Crystal, Case, Theory, Remark, Energy of the doublet relative to the quartet [kJ/mol]
gaseous ReBr4, -, r²SCAN-D4//PBE0-D3(BJ), a ground state's spin is unsure, 22.3
gaseous Co(iPr-fmd)2, "iPr-fmd: N,N'-diisopropylformamidinato", r²SCAN-D4//PBE0-D3(BJ), -, 17.2
gaseous Co(guan)2, "guan: N,N'-diisopropyl-2-dimethylamidoguanidinato", ωB97M(2)//PBE0-D3(BJ), a ground state's spin is unsure, -4.0
gaseous ReI4, -, ωB97M-V//PBE0-D3(BJ), a ground state's spin is unsure, 17.9
gaseous ReCl4, -, r²SCAN-D4//PBE0-D3(BJ), a ground state's spin is unsure, 20.4
gaseous Co(OAc)2, -, ωB97M-V//PBE0-D3(BJ), -, 45.3
gaseous CoO(CO)3, -, r²SCAN-D4//ωB97X-D3(BJ), "the doublet is spin-contaminated, so the true gap may be twice this", 18.3
gaseous Co(acac)2, acac: acetylacetonato, PBE0-D3(BJ), -, 52.7